{"compound": "Mn at the (11-21)[1-100] symmetric tilt grain boundary of hcp Ru", "system": "solute replacing Ru at the GB plane, 0.84 nm² of boundary per solute atom", "method": "r2SCAN", "remark": "this method missed its lab check", "segregation energy from a substitutional site in bulk Ru (negative if bound) [eV]": -0.31}
{"compound": "Ta at the Ru(0001)/TiN(111) coincidence interface with Ti-terminated TiN", "system": "solute coverage 1 atom per 1.01 nm², 16:13 coincidence cell, 13.9° rotation, TiN strained 0.3% and 0.3%", "method": "r2SCAN", "remark": "not checked against measurements; an idealized interface, with no sites tried inside the TiN", "segregation energy from a substitutional site in bulk Ru (negative if bound) (most stable site) [eV]": -0.18}